DFT results

When the gas-phase protolysis GeCl4 + CH3CH2OH → GeCl3OCH2CH3 + HCl is calculated with transition-state theory with Eckart tunneling on ωB97M-V//ωB97X-D3(BJ) (remark: this method missed its lab check on rates), the base-10 logarithm of the high-pressure-limit probability of reaction per collision at 100 °C is -14.0, the base-10 logarithm of the high-pressure-limit probability of reaction per collision at 200 °C is -12.2, the base-10 logarithm of the high-pressure-limit probability of reaction per collision at 300 °C is -11.0 and the base-10 logarithm of the high-pressure-limit probability of reaction per collision at 400 °C is -10.2. When the protonolysis reaction W(CH3)5(NH2)(g) + NH3(g) → W(CH3)4(NH2)2(g) + CH4(g) is calculated with transition-state theory with Eckart tunneling on ωB97M-V//ωB97X-D3(BJ) (remark: this method missed its lab check on rates), the base-10 logarithm of the high-pressure-limit probability of reaction per collision at 100 °C is -13.6, the base-10 logarithm of the high-pressure-limit probability of reaction per collision at 200 °C is -12.2, the base-10 logarithm of the high-pressure-limit probability of reaction per collision at 300 °C is -11.1 and the base-10 logarithm of the high-pressure-limit probability of reaction per collision at 400 °C is -10.3.